formula	space group	method	result
tetragonal Y3ScIn4 intermetallic	P4/mmm	r2SCAN	elastic constant (C11) 75.0 GPa; elastic constant (C12) 57.4 GPa; elastic constant (C13) 58.0 GPa; elastic constant (C33) 75.5 GPa; elastic constant (C44) 51.1 GPa; elastic constant (C66) 51.5 GPa
cubic titanium tin nitride Ti6Sn2N	Fm-3m	r2SCAN	elastic constant (C11) 149 GPa; elastic constant (C12) 132 GPa; elastic constant (C44) 91.9 GPa